First-principles data

Compound & Symmetry & Method & Formation enthalpy [eV per atom] \\
\hline
Ta$_6$CN$_2$ & P$\bar{3}$m1 & DFT (r2SCAN) & -0.84 \\
RbF$_3$ & R$\bar{3}$m & PBE0 & -1.33 \\
BaPb$_2$TeO$_8$ & C2/m & DFT (r2SCAN) & -1.35 \\
Na$_3$TiCl$_6$ & P2$_1$/c & DFT-PBE & -1.75 \\